First-principles data

Q: What does r²SCAN+U, with Gd³⁺ and U = 5 eV give for GdNb3O6 (space group P6322) (U: 5, valence: 3)?
A: The r2SCAN+U energy of the highest occupied 4f state is -8.3 eV and the r2SCAN+U energy of the lowest unoccupied 4f state is 3.6 eV.